DFT results

With r2SCAN meta-GGA, we obtain for Fe₆CuInN₂ (Fm-3m) a volume per atom of 11 Å^3/atom.